DFT-r2SCAN run on HfN (hafnium nitride) in P6_3/mmc, (10-10)-oriented surface, t_film = 13.6 Å finished: work function = 3.91 eV; vs measured: HfN (Fm-3m): work function 3.7 eV